Relaxed structures from a DFT study of these cases, among others:
- the reaction 1/2 H2(g) → H(surface) on 4H-SiC(000-1), with one H on each top C atom, after adsorbing 2.0 H per nm²
- the reaction H(g) → H(surface) on 4H-SiC(000-1), with one H on each top C atom, after adsorbing 2.0 H per nm²
- the removal of one surface atom as SiH(g) on 4H-SiC(000-1), with one H on each top C atom, after adsorbing 2.0 H per nm²
- the removal of one surface atom as SiH4(g) on 4H-SiC(000-1), with one H on each top C atom, after adsorbing 2.0 H per nm²
- the removal of one surface atom as CH4(g) on 4H-SiC(000-1), with one H on each top C atom, after adsorbing 2.0 H per nm²
- the removal of one surface atom as Si(g) on 4H-SiC(000-1), with one H on each top C atom
- the reaction 1/2 H2(g) → H(surface) on 4H-SiC(000-1), with one H on each top C atom, after adsorbing 4.1 H per nm²
- the reaction H(g) → H(surface) on 4H-SiC(000-1), with one H on each top C atom, after adsorbing 4.1 H per nm²

They can include metastable forms and reference structures, such as a clean host or a free molecule. Learned potentials proposed many of the starting structures, and made any amorphous part.

The starting surface (C48H24Si48), relaxed in r2SCAN+rVV10 with the first 36 atoms held:
120
Lattice="10.6518 0 0 -5.3259 9.2248 0 0 0 30" pbc="T T F"
H 0 0 2
H 5.326 0 2
H 2.663 1.537 2
H 7.989 1.537 2
H 0 3.075 2
H 5.326 3.075 2
H -2.663 4.612 2
H 2.663 4.612 2
H 0 6.15 2
H 5.326 6.15 2
H -2.663 7.687 2
H 2.663 7.687 2
Si 0 0 3.491
Si 5.326 0 3.491
Si 2.663 1.537 3.491
Si 7.989 1.537 3.491
Si 0 3.075 3.491
Si 5.326 3.075 3.491
Si -2.663 4.612 3.491
Si 2.663 4.612 3.491
Si 0 6.15 3.491
Si 5.326 6.15 3.491
Si -2.663 7.687 3.491
Si 2.663 7.687 3.491
C 3.551 0 4.114
C 8.877 0 4.114
C 0.888 1.537 4.114
C 6.214 1.537 4.114
C -1.775 3.075 4.114
C 3.551 3.075 4.114
C 0.888 4.612 4.114
C 6.213 4.612 4.114
C -1.775 6.15 4.114
C 3.551 6.15 4.114
C -4.438 7.687 4.114
C 0.888 7.687 4.114
Si 3.551 0 6.005
Si 8.877 0 6.005
Si 0.888 1.537 6.005
Si 6.214 1.537 6.005
Si -1.775 3.075 6.005
Si 3.551 3.075 6.005
Si 0.888 4.612 6.005
Si 6.214 4.612 6.005
Si -1.775 6.15 6.005
Si 3.551 6.15 6.005
Si -4.438 7.687 6.005
Si 0.888 7.687 6.005
C 0 0 6.639
C 5.326 0 6.639
C 2.663 1.537 6.639
C 7.989 1.537 6.639
C 0 3.075 6.639
C 5.326 3.075 6.639
C -2.663 4.612 6.639
C 2.663 4.612 6.639
C 0 6.15 6.639
C 5.326 6.15 6.639
C -2.663 7.687 6.639
C 2.663 7.687 6.639
Si 0 0 8.523
Si 5.326 0 8.523
Si 2.663 1.538 8.523
Si 7.989 1.538 8.522
Si 0 3.075 8.523
Si 5.326 3.075 8.522
Si -2.663 4.612 8.523
Si 2.663 4.612 8.523
Si 0 6.15 8.523
Si 5.326 6.15 8.523
Si -2.663 7.687 8.522
Si 2.663 7.687 8.523
C 1.776 0 9.152
C 7.101 0 9.152
C -0.888 1.538 9.152
C 4.438 1.537 9.152
C 1.775 3.075 9.152
C 7.101 3.075 9.152
C -0.888 4.612 9.152
C 4.438 4.612 9.152
C -3.551 6.15 9.152
C 1.775 6.15 9.152
C -0.888 7.687 9.152
C 4.438 7.687 9.152
Si 1.776 0 11.043
Si 7.101 0 11.043
Si -0.887 1.538 11.043
Si 4.438 1.537 11.043
Si 1.775 3.075 11.043
Si 7.101 3.075 11.043
Si -0.888 4.612 11.043
Si 4.438 4.612 11.043
Si -3.551 6.15 11.043
Si 1.775 6.15 11.043
Si -0.888 7.687 11.043
Si 4.438 7.687 11.043
C 0 0 11.639
C 5.326 0 11.639
C 2.663 1.538 11.639
C 7.989 1.537 11.639
C 0 3.075 11.639
C 5.326 3.075 11.639
C -2.663 4.612 11.639
C 2.663 4.612 11.64
C 0 6.15 11.64
C 5.326 6.15 11.639
C -2.663 7.687 11.639
C 2.663 7.687 11.639
H 0 0 12.74
H 5.326 0 12.74
H 2.663 1.538 12.74
H 7.989 1.538 12.74
H 0 3.075 12.74
H 5.325 3.075 12.74
H -2.663 4.613 12.74
H 2.663 4.612 12.74
H 0 6.15 12.74
H 5.326 6.15 12.74
H -2.663 7.687 12.74
H 2.663 7.687 12.74

The surface at one coverage (C48H26Si48), relaxed in r2SCAN+rVV10 with the first 36 atoms held:
122
Lattice="10.6518 0 0 -5.3259 9.2248 0 0 0 30" pbc="T T F"
H 0 0 2
H 5.326 0 2
H 2.663 1.537 2
H 7.989 1.537 2
H 0 3.075 2
H 5.326 3.075 2
H -2.663 4.612 2
H 2.663 4.612 2
H 0 6.15 2
H 5.326 6.15 2
H -2.663 7.687 2
H 2.663 7.687 2
Si 0 0 3.491
Si 5.326 0 3.491
Si 2.663 1.537 3.491
Si 7.989 1.537 3.491
Si 0 3.075 3.491
Si 5.326 3.075 3.491
Si -2.663 4.612 3.491
Si 2.663 4.612 3.491
Si 0 6.15 3.491
Si 5.326 6.15 3.491
Si -2.663 7.687 3.491
Si 2.663 7.687 3.491
C 3.551 0 4.114
C 8.877 0 4.114
C 0.888 1.537 4.114
C 6.214 1.537 4.114
C -1.775 3.075 4.114
C 3.551 3.075 4.114
C 0.888 4.612 4.114
C 6.213 4.612 4.114
C -1.775 6.15 4.114
C 3.551 6.15 4.114
C -4.438 7.687 4.114
C 0.888 7.687 4.114
Si 3.551 0 6.008
Si 0.887 1.537 6.008
Si 6.213 1.536 6.003
Si -1.774 3.075 6.003
Si 3.547 3.075 6.001
Si 0.887 4.612 6.008
Si 6.213 4.614 6.003
Si 3.55 6.15 6.008
Si -1.774 6.153 6.001
Si -4.438 7.687 6.008
Si 0.888 7.687 6.008
Si 3.552 9.222 6.001
C -0.001 0.001 6.643
C 5.327 0.001 6.645
C 2.664 1.538 6.643
C 7.992 1.531 6.627
C -0.002 3.075 6.645
C 5.319 3.075 6.627
C -2.659 4.619 6.627
C 2.664 4.612 6.643
C -0.001 6.149 6.643
C 5.327 6.149 6.645
C -2.663 7.686 6.643
C 2.663 7.689 6.643
Si 5.328 0.005 8.531
Si 10.65 0 8.529
Si 2.664 1.539 8.529
Si 7.997 1.523 8.503
Si -0.006 3.075 8.531
Si 5.309 3.075 8.503
Si -2.655 4.627 8.503
Si 2.664 4.611 8.529
Si -0.002 6.15 8.529
Si 5.328 6.145 8.531
Si -2.663 7.686 8.529
Si 2.663 7.689 8.529
C 7.101 3.075 9.023
C 1.775 0 9.151
C 7.104 0.008 9.165
C 4.443 1.544 9.166
C 9.755 1.538 9.165
C 1.772 3.075 9.154
C -0.896 4.611 9.165
C 4.443 4.606 9.165
C 1.775 6.15 9.151
C 7.104 6.142 9.165
C -0.886 7.69 9.154
C 4.44 7.685 9.154
H 7.102 3.074 10.111
Si 1.775 0 11.04
Si 1.775 3.075 11.044
Si 1.775 6.15 11.04
Si -0.888 7.687 11.044
Si 4.438 7.688 11.044
Si 7.101 0.016 11.061
Si 4.452 1.545 11.062
Si 9.75 1.546 11.061
Si -0.902 4.604 11.062
Si 4.452 4.605 11.061
Si 7.1 6.134 11.062
C -0.001 0.002 11.636
C 2.664 1.537 11.636
C 0.001 3.075 11.644
C 2.665 4.613 11.636
C -0.001 6.148 11.636
C 5.325 6.151 11.644
C -2.665 7.686 11.636
C 2.661 7.689 11.636
C -0.001 9.223 11.644
C 8.023 1.478 11.818
C 5.257 3.075 11.818
C -2.629 4.672 11.818
Si 7.101 3.075 12.266
H 2.658 1.534 12.737
H 0.003 3.075 12.745
H 2.658 4.615 12.737
H 0.005 6.152 12.737
H 5.324 6.152 12.745
H -2.664 7.693 12.737
H 2.662 7.682 12.737
H -5.321 9.223 12.737
H -0.001 9.222 12.745
H 8.254 1.078 12.821
H 4.795 3.075 12.821
H -2.398 5.072 12.821
H 7.101 3.075 13.764

The surface at one coverage (C48H28Si48), relaxed in r2SCAN+rVV10 with the first 36 atoms held:
124
Lattice="10.6518 0 0 -5.3259 9.2248 0 0 0 30" pbc="T T F"
H 0 0 2
H 5.326 0 2
H 2.663 1.537 2
H 7.989 1.537 2
H 0 3.075 2
H 5.326 3.075 2
H -2.663 4.612 2
H 2.663 4.612 2
H 0 6.15 2
H 5.326 6.15 2
H -2.663 7.687 2
H 2.663 7.687 2
Si 0 0 3.491
Si 5.326 0 3.491
Si 2.663 1.537 3.491
Si 7.989 1.537 3.491
Si 0 3.075 3.491
Si 5.326 3.075 3.491
Si -2.663 4.612 3.491
Si 2.663 4.612 3.491
Si 0 6.15 3.491
Si 5.326 6.15 3.491
Si -2.663 7.687 3.491
Si 2.663 7.687 3.491
C 3.551 0 4.114
C 8.877 0 4.114
C 0.888 1.537 4.114
C 6.214 1.537 4.114
C -1.775 3.075 4.114
C 3.551 3.075 4.114
C 0.888 4.612 4.114
C 6.213 4.612 4.114
C -1.775 6.15 4.114
C 3.551 6.15 4.114
C -4.438 7.687 4.114
C 0.888 7.687 4.114
Si 3.551 0 6.011
Si 8.877 0 6.011
Si 0.89 1.534 6.004
Si 6.215 1.534 6.004
Si 3.55 3.074 6.006
Si 8.876 3.074 6.006
Si 0.886 4.612 5.998
Si 6.211 4.612 5.999
Si -1.776 6.151 6.006
Si 3.55 6.151 6.006
Si -4.436 7.69 6.004
Si 0.889 7.69 6.004
C 0 0 6.647
C 5.326 0 6.647
C 2.663 1.54 6.648
C 7.989 1.539 6.648
C 0.005 3.069 6.631
C 5.331 3.069 6.631
C 2.654 4.612 6.632
C 7.98 4.612 6.632
C 0.005 6.155 6.631
C 5.331 6.155 6.631
C -2.663 7.685 6.648
C 2.663 7.685 6.648
Si 0.001 0 8.535
Si 5.327 0 8.535
Si 2.664 1.542 8.537
Si 7.99 1.542 8.537
Si 0.009 3.062 8.51
Si 5.335 3.062 8.51
Si 2.642 4.612 8.512
Si 7.968 4.612 8.512
Si 0.009 6.163 8.51
Si 5.335 6.163 8.51
Si -2.662 7.682 8.537
Si 2.664 7.682 8.537
C -0.891 4.612 9.028
C 4.435 4.612 9.028
C 1.778 0 9.157
C 7.104 0 9.157
C -0.884 1.545 9.165
C 4.442 1.545 9.165
C 1.772 3.083 9.179
C 7.098 3.083 9.179
C 1.772 6.142 9.179
C 7.098 6.142 9.179
C -0.884 7.68 9.165
C 4.441 7.68 9.165
H -0.889 4.612 10.115
H 4.437 4.612 10.115
Si 1.774 0 11.045
Si 7.1 0 11.045
Si -0.889 1.553 11.058
Si 4.437 1.553 11.058
Si 1.776 3.09 11.08
Si 7.102 3.09 11.079
Si 1.776 6.135 11.08
Si 7.102 6.135 11.08
Si -0.889 7.672 11.058
Si 4.437 7.672 11.058
C 5.322 0 11.633
C 10.648 0 11.633
C 2.661 1.538 11.641
C 7.987 1.538 11.641
C -2.665 7.687 11.641
C 2.661 7.687 11.641
C 0.035 3.014 11.811
C 5.361 3.014 11.811
C 2.597 4.612 11.825
C 7.923 4.612 11.825
C 0.035 6.211 11.811
C 5.361 6.211 11.811
Si -0.884 4.612 12.26
Si 4.442 4.612 12.26
H 5.323 0 12.734
H 10.649 0 12.734
H 2.667 1.532 12.742
H 7.993 1.532 12.742
H -2.659 7.692 12.742
H 2.667 7.692 12.742
H 0.262 2.617 12.815
H 5.588 2.617 12.815
H 2.15 4.612 12.834
H 7.476 4.612 12.834
H 0.262 6.608 12.815
H 5.588 6.608 12.815
H -0.88 4.612 13.758
H 4.446 4.612 13.758

The surface at one coverage (C48H30Si48), relaxed in r2SCAN+rVV10 with the first 36 atoms held:
126
Lattice="10.6518 0 0 -5.3259 9.2248 0 0 0 30" pbc="T T F"
H 0 0 2
H 5.326 0 2
H 2.663 1.537 2
H 7.989 1.537 2
H 0 3.075 2
H 5.326 3.075 2
H -2.663 4.612 2
H 2.663 4.612 2
H 0 6.15 2
H 5.326 6.15 2
H -2.663 7.687 2
H 2.663 7.687 2
Si 0 0 3.491
Si 5.326 0 3.491
Si 2.663 1.537 3.491
Si 7.989 1.537 3.491
Si 0 3.075 3.491
Si 5.326 3.075 3.491
Si -2.663 4.612 3.491
Si 2.663 4.612 3.491
Si 0 6.15 3.491
Si 5.326 6.15 3.491
Si -2.663 7.687 3.491
Si 2.663 7.687 3.491
C 3.551 0 4.114
C 8.877 0 4.114
C 0.888 1.537 4.114
C 6.214 1.537 4.114
C -1.775 3.075 4.114
C 3.551 3.075 4.114
C 0.888 4.612 4.114
C 6.213 4.612 4.114
C -1.775 6.15 4.114
C 3.551 6.15 4.114
C -4.438 7.687 4.114
C 0.888 7.687 4.114
Si 3.552 0 6.007
Si 8.877 0 6.002
Si 0.887 1.538 6.007
Si 6.214 1.538 6.006
Si -1.776 3.075 6.006
Si 3.549 3.075 6
Si 0.887 4.611 6.007
Si 6.213 4.612 6.005
Si 3.551 6.15 6.007
Si -1.775 6.151 6
Si -4.439 7.687 6.007
Si 0.888 7.688 6.007
C 5.328 0.002 6.645
C 10.65 0.001 6.639
C 2.665 1.538 6.638
C 7.991 1.534 6.64
C -0.003 3.074 6.645
C 5.32 3.075 6.633
C -2.66 4.618 6.633
C 2.664 4.611 6.638
C -0.002 6.149 6.638
C 5.327 6.148 6.644
C -2.663 7.685 6.638
C 2.663 7.689 6.639
Si 5.33 0.004 8.531
Si 2.664 1.538 8.521
Si 7.994 1.528 8.524
Si -0.006 3.074 8.531
Si 5.31 3.076 8.514
Si -2.656 4.626 8.514
Si 2.663 4.61 8.521
Si -0.002 6.149 8.521
Si 5.329 6.144 8.53
Si -2.661 7.686 8.521
Si 2.666 7.687 8.523
Si 5.325 9.222 8.523
C 1.776 0 9.137
C 1.772 3.074 9.146
C 7.097 3.082 9.059
C 1.775 6.149 9.136
C -0.886 7.689 9.146
C 4.441 7.682 9.149
C 7.107 0.001 9.172
C 4.44 1.542 9.166
C 9.76 1.533 9.172
C -0.893 4.613 9.166
C 4.438 4.607 9.166
C -3.546 6.147 9.167
H 7.076 3.117 10.148
Si 1.768 3.072 11.033
Si 1.775 6.147 11.02
Si -0.882 7.692 11.033
Si 4.445 7.675 11.038
Si -3.549 9.223 11.021
Si -0.861 1.511 11.068
Si 4.415 1.524 11.062
Si -0.865 4.626 11.062
Si 4.412 4.621 11.062
Si -3.545 6.176 11.062
Si 1.785 9.188 11.068
C 5.332 0 11.642
C 2.635 1.527 11.624
H 7.563 2.275 11.589
C -0.003 3.07 11.641
C 2.632 4.618 11.624
C 5.33 6.141 11.644
C 0.022 6.169 11.624
C -2.653 7.716 11.624
C 2.674 7.651 11.629
C -5.301 9.197 11.63
C 8.09 1.362 11.835
C 5.074 3.073 11.863
C -2.536 4.83 11.864
H 6.145 3.079 11.983
H 7.576 3.905 11.985
H 2.628 1.519 12.725
H 0.02 3.081 12.741
H 2.625 4.627 12.724
H 0.033 6.17 12.724
H 5.325 6.151 12.744
H 2.672 7.624 12.728
H -2.658 7.726 12.724
H -5.276 9.185 12.729
H -0.016 9.211 12.741
H 4.663 3.072 12.882
H -2.329 5.186 12.882
Si 8.103 1.337 13.694
H 8.778 0.134 14.249
H 6.721 1.358 14.248
H 8.805 2.526 14.251

The surface at one coverage (C48H32Si48), relaxed in r2SCAN+rVV10 with the first 36 atoms held:
128
Lattice="10.6518 0 0 -5.3259 9.2248 0 0 0 30" pbc="T T F"
H 0 0 2
H 5.326 0 2
H 2.663 1.537 2
H 7.989 1.537 2
H 0 3.075 2
H 5.326 3.075 2
H -2.663 4.612 2
H 2.663 4.612 2
H 0 6.15 2
H 5.326 6.15 2
H -2.663 7.687 2
H 2.663 7.687 2
Si 0 0 3.491
Si 5.326 0 3.491
Si 2.663 1.537 3.491
Si 7.989 1.537 3.491
Si 0 3.075 3.491
Si 5.326 3.075 3.491
Si -2.663 4.612 3.491
Si 2.663 4.612 3.491
Si 0 6.15 3.491
Si 5.326 6.15 3.491
Si -2.663 7.687 3.491
Si 2.663 7.687 3.491
C 3.551 0 4.114
C 8.877 0 4.114
C 0.888 1.537 4.114
C 6.214 1.537 4.114
C -1.775 3.075 4.114
C 3.551 3.075 4.114
C 0.888 4.612 4.114
C 6.213 4.612 4.114
C -1.775 6.15 4.114
C 3.551 6.15 4.114
C -4.438 7.687 4.114
C 0.888 7.687 4.114
Si 3.55 0.001 6.005
Si 8.877 0 6.009
Si 0.888 1.539 6.003
Si 6.215 1.54 6.003
Si 3.55 3.076 6.01
Si 8.876 3.074 6.01
Si 0.889 4.61 6.003
Si 6.214 4.611 6.003
Si -1.776 6.149 6.005
Si 3.551 6.15 6.009
Si 0.889 7.687 6
Si 6.211 7.687 6.001
C 0.005 0.005 6.636
C 5.331 0.005 6.627
C 2.662 1.536 6.644
C 7.988 1.534 6.649
C -0.001 3.075 6.643
C 5.325 3.075 6.643
C -2.664 4.614 6.644
C 2.662 4.616 6.649
C 0.005 6.145 6.627
C 5.331 6.144 6.636
C -2.672 7.687 6.633
C 2.658 7.687 6.646
Si 0.01 0.012 8.518
Si 5.333 0.012 8.504
Si 2.663 1.534 8.53
Si 7.988 1.532 8.538
Si 0 3.076 8.529
Si 5.326 3.074 8.528
Si -2.663 4.616 8.53
Si 2.662 4.618 8.538
Si 0.007 6.138 8.504
Si 5.336 6.137 8.518
Si -2.685 7.687 8.513
Si 2.647 7.687 8.535
C -0.892 7.687 9.025
C 1.777 3.076 9.15
C 7.102 3.074 9.15
C 4.446 7.687 9.059
C -0.886 1.534 9.165
C 4.44 1.529 9.152
C -0.886 4.621 9.152
C 4.44 4.616 9.165
C -3.55 6.154 9.179
C 1.764 6.156 9.187
C -3.55 9.221 9.18
C 1.764 9.219 9.187
H -0.881 7.687 10.112
H 4.502 7.688 10.146
Si 4.433 1.52 11.041
Si 1.773 3.084 11.037
Si 7.099 3.066 11.037
Si -0.893 4.63 11.041
Si 1.806 0.012 11.079
Si 7.048 0.001 11.089
Si -0.891 1.566 11.059
Si 4.435 4.584 11.058
Si -3.52 6.138 11.078
Si 1.722 6.149 11.089
H 3.512 7.688 11.508
C 7.983 1.529 11.642
C 2.679 1.562 11.631
C 5.326 3.043 11.621
C 0 3.107 11.621
C -2.647 4.588 11.63
C 2.657 4.621 11.642
C 5.317 0.064 11.81
C -0.009 6.086 11.809
C -2.752 7.687 11.825
C 2.479 7.688 11.825
C 0.12 0.222 11.855
C 5.446 5.93 11.851
H 4.913 6.86 11.962
H 4.915 8.516 11.979
Si -0.913 7.687 12.266
H 2.691 1.563 12.732
H 7.984 1.558 12.742
H 5.323 3.042 12.722
H -0.004 3.109 12.722
H -2.636 4.587 12.731
H 2.659 4.593 12.742
H 5.531 0.474 12.812
H 0.204 5.676 12.811
H -3.216 7.686 12.825
H 0.325 0.574 12.875
H 5.646 5.586 12.874
Si 2.545 7.687 13.692
H -0.893 7.687 13.763
H 3.959 7.659 14.151
H 1.866 6.507 14.292
H 1.913 8.894 14.29

The surface at one coverage (C48H32Si48), relaxed in r2SCAN+rVV10 with the first 36 atoms held:
128
Lattice="10.6518 0 0 -5.3259 9.2248 0 0 0 30" pbc="T T F"
H 0 0 2
H 5.326 0 2
H 2.663 1.537 2
H 7.989 1.537 2
H 0 3.075 2
H 5.326 3.075 2
H -2.663 4.612 2
H 2.663 4.612 2
H 0 6.15 2
H 5.326 6.15 2
H -2.663 7.687 2
H 2.663 7.687 2
Si 0 0 3.491
Si 5.326 0 3.491
Si 2.663 1.537 3.491
Si 7.989 1.537 3.491
Si 0 3.075 3.491
Si 5.326 3.075 3.491
Si -2.663 4.612 3.491
Si 2.663 4.612 3.491
Si 0 6.15 3.491
Si 5.326 6.15 3.491
Si -2.663 7.687 3.491
Si 2.663 7.687 3.491
C 3.551 0 4.114
C 8.877 0 4.114
C 0.888 1.537 4.114
C 6.214 1.537 4.114
C -1.775 3.075 4.114
C 3.551 3.075 4.114
C 0.888 4.612 4.114
C 6.213 4.612 4.114
C -1.775 6.15 4.114
C 3.551 6.15 4.114
C -4.438 7.687 4.114
C 0.888 7.687 4.114
Si 3.553 0.004 6.004
Si 0.887 1.538 6.011
Si 6.214 1.537 6.008
Si -1.773 3.071 6
Si 3.547 3.075 6.003
Si 0.887 4.613 6.012
Si 6.211 4.612 6.001
Si 3.548 6.15 6.003
Si -1.773 6.152 5.999
Si -4.438 7.688 6.006
Si 0.888 7.688 6.012
Si 3.553 9.221 6.003
C 0 -0.001 6.647
C 2.664 1.538 6.645
C 7.994 1.53 6.633
C 5.317 3.076 6.633
C -2.657 4.61 6.618
C 2.666 4.613 6.646
C 5.32 6.148 6.633
C -0.004 6.15 6.647
C -2.658 7.692 6.629
C 2.665 7.688 6.646
C 5.327 0.002 6.652
C -0.004 3.076 6.651
Si 5.329 0.006 8.543
Si 2.664 1.54 8.532
Si 7.998 1.521 8.514
Si -0.008 3.078 8.541
Si 5.31 3.078 8.514
Si -2.651 4.609 8.489
Si 2.667 4.614 8.533
Si 5.315 6.146 8.513
Si -0.008 6.152 8.534
Si -2.653 7.701 8.506
Si 2.667 7.686 8.534
Si -5.323 9.219 8.535
C 7.097 3.068 9.04
C -3.546 6.15 9.038
C 1.772 3.079 9.149
C 1.771 6.15 9.145
C 7.109 0.003 9.174
C 4.441 1.548 9.173
C 9.761 1.534 9.176
C -0.905 4.619 9.182
C 4.45 4.615 9.187
C -0.894 7.692 9.17
C 4.447 7.677 9.168
C -3.545 9.219 9.156
H 7.074 3.047 10.128
H 7.11 6.132 10.127
Si 1.769 3.088 11.035
Si 1.775 6.153 11.029
Si -3.545 9.221 11.045
Si -0.859 1.524 11.073
Si 4.418 1.535 11.069
Si -0.895 4.649 11.085
Si 4.448 4.637 11.093
Si -0.891 7.693 11.065
Si 4.463 7.676 11.063
Si 1.79 9.203 11.07
H 7.39 4.113 11.388
C 5.338 0.01 11.644
C 2.633 1.542 11.623
C -0.007 3.091 11.642
C 2.649 4.629 11.627
C 0.019 6.172 11.644
C 2.676 7.662 11.627
C -5.299 9.211 11.638
H 7.592 2.311 11.674
C 5.279 6.165 11.841
C -2.602 7.814 11.837
C 8.099 1.371 11.855
C 5.084 3.073 11.887
C -2.567 4.723 11.949
H 6.149 3.059 12.057
Si -3.54 6.275 12.361
H 5.326 0.003 12.744
H 2.626 1.538 12.723
H 0.021 3.09 12.742
H 2.629 4.633 12.728
H 0.031 6.175 12.745
H 2.666 7.634 12.726
H -5.276 9.201 12.738
H 4.793 6.17 12.833
H -2.36 8.267 12.812
H 4.635 3.075 12.89
H -2.414 4.197 12.9
Si 8.143 1.274 13.715
H -3.599 6.352 13.853
H 3.37 9.218 14.223
H 6.777 1.426 14.286
H 8.977 2.359 14.302

The surface at one coverage (C48H36Si48), relaxed in r2SCAN+rVV10 with the first 36 atoms held:
132
Lattice="10.6518 0 0 -5.3259 9.2248 0 0 0 30" pbc="T T F"
H 0 0 2
H 5.326 0 2
H 2.663 1.537 2
H 7.989 1.537 2
H 0 3.075 2
H 5.326 3.075 2
H -2.663 4.612 2
H 2.663 4.612 2
H 0 6.15 2
H 5.326 6.15 2
H -2.663 7.687 2
H 2.663 7.687 2
Si 0 0 3.491
Si 5.326 0 3.491
Si 2.663 1.537 3.491
Si 7.989 1.537 3.491
Si 0 3.075 3.491
Si 5.326 3.075 3.491
Si -2.663 4.612 3.491
Si 2.663 4.612 3.491
Si 0 6.15 3.491
Si 5.326 6.15 3.491
Si -2.663 7.687 3.491
Si 2.663 7.687 3.491
C 3.551 0 4.114
C 8.877 0 4.114
C 0.888 1.537 4.114
C 6.214 1.537 4.114
C -1.775 3.075 4.114
C 3.551 3.075 4.114
C 0.888 4.612 4.114
C 6.213 4.612 4.114
C -1.775 6.15 4.114
C 3.551 6.15 4.114
C -4.438 7.687 4.114
C 0.888 7.687 4.114
Si 3.55 -0.001 6.008
Si 8.876 -0.001 6.008
Si 0.888 1.539 6.002
Si 6.214 1.539 6.002
Si 3.549 3.075 6.008
Si 8.875 3.075 6.008
Si 0.888 4.611 6.002
Si 6.214 4.611 6.002
Si -1.776 6.151 6.008
Si 3.55 6.151 6.008
Si -4.438 7.687 6.003
Si 0.888 7.687 6.003
C 0.004 0.004 6.633
C 5.33 0.004 6.633
C 2.661 1.534 6.643
C 7.987 1.534 6.643
C -0.001 3.075 6.638
C 5.325 3.075 6.638
C -2.664 4.616 6.643
C 2.661 4.616 6.643
C 0.004 6.146 6.633
C 5.33 6.146 6.633
C -2.668 7.687 6.646
C 2.657 7.687 6.646
Si 0.007 0.011 8.513
Si 5.333 0.011 8.513
Si 2.662 1.533 8.529
Si 7.988 1.533 8.529
Si 0 3.075 8.52
Si 5.325 3.075 8.52
Si -2.664 4.617 8.529
Si 2.662 4.617 8.529
Si 0.007 6.139 8.513
Si 5.333 6.139 8.513
Si -2.68 7.687 8.534
Si 2.646 7.687 8.534
C 1.776 3.075 9.14
C 7.102 3.075 9.139
C -0.883 7.687 9.06
C 4.443 7.687 9.06
C 4.439 1.533 9.151
C 9.765 1.533 9.151
C -0.887 4.617 9.151
C 4.439 4.617 9.151
C 1.768 6.152 9.185
C 7.094 6.152 9.185
C -3.558 9.223 9.185
C 1.768 9.223 9.185
H -0.836 7.688 10.149
H 4.49 7.687 10.149
Si -0.894 1.563 11.039
Si 4.432 1.563 11.039
Si 1.774 3.075 11.024
Si 7.1 3.075 11.024
Si -0.894 4.587 11.039
Si 4.432 4.587 11.039
Si 1.76 0.029 11.085
Si 7.086 0.029 11.085
Si 1.76 6.121 11.085
Si 7.086 6.122 11.085
C 2.677 1.556 11.628
C 8.003 1.556 11.627
C 0.006 3.075 11.605
C 5.332 3.075 11.605
C -2.649 4.594 11.628
C 2.677 4.594 11.628
H -1.82 7.688 11.577
H 3.506 7.687 11.577
C -2.872 7.688 11.83
C 2.454 7.687 11.83
C 0.085 0.23 11.857
C 5.411 0.23 11.858
C 0.085 5.92 11.857
C 5.411 5.92 11.858
H -0.423 6.861 11.986
H 4.903 6.861 11.991
H -0.423 8.514 11.992
H 4.903 8.513 11.987
H 2.687 1.579 12.727
H 8.013 1.579 12.726
H -0.003 3.075 12.705
H 5.324 3.075 12.705
H -2.639 4.571 12.727
H 2.687 4.571 12.727
H 0.271 0.602 12.872
H 5.599 0.605 12.872
H 0.271 5.548 12.872
H 5.598 5.545 12.873
Si -2.918 7.688 13.695
Si 2.407 7.689 13.695
H -2.233 6.487 14.248
H 3.104 6.495 14.248
H -4.306 7.694 14.222
H 1.019 7.683 14.222
H -2.221 8.882 14.246
H 3.093 8.889 14.247
